Simulation summary

formula	space group	system	theory	result
SrPtAuAl5	Imm2	(100) surface, 6.2 Å film	DFT-HSE06	calculated band-gap energy 0.00 eV
(101̄0)-oriented Ag₂V₃S₆Se surface	P6̄2m	4.7 Å film	PBEsol+DMFT	maximum long-time d-shell magnetic moment in the paramagnetic phase 0.465 μ_B; largest unscreened (instantaneous) d-shell local moment 1.835 μ_B; quasiparticle mass renormalization 1.298
TaPt₉Ga₂	P4/mmm	neutral V_Pt (site 1 of 4), 24-atom cell	DFT-HSE06	electronic DOS in a window of about ±0.4 eV centered on the Fermi energy 0.343 states/eV per atom
WPd₂Au₂	Cm	-	EAM (force field)	compression modulus 160 GPa
(100)-oriented Pt₂SnBi surface	Pmmn	8.4 Å film	DFT-r2SCAN	mean nearest-neighbour (NN) spacing 2.705 Å; distance between the top and bottom atomic planes of the slab 6.519 Å; closest atom–atom distance 2.668 Å
TaNbRu₄Rh₂	Pmm2	-	MS-B86bl	electronic DOS in a window of about ±0.4 eV centered on the Fermi energy 0.914 states/eV per atom
Na₄NiPtSe₄	Cm	-	DFT-PBEsol	compression modulus 36 GPa
La₃SmN₄	Pm3̄m	-	MACE-MPA-0 (machine-learned potential)	modulus of rigidity (Hill average) 71.90 GPa; isotropic Young's modulus in the Voigt–Reuss–Hill (VRH) scheme 182.5 GPa; ω_max(Γ) of the simulation cell 280.7 1/cm; ν (Hill average) 0.269; longitudinal wave velocity of the polycrystalline aggregate 5.638 km/s; polycrystalline transverse sound velocity 3.171 km/s